Computed values

When the (11-20) surface of InAl2P2As [P3m1] (4.0 Å film) is calculated with PBE0@PBE, the ionization potential is 6.49 eV.

We ran r2SCAN meta-GGA on the (001) surface of LuN [Fm-3m] (14.3 Å film) and found that its ionization potential is 3.50 eV.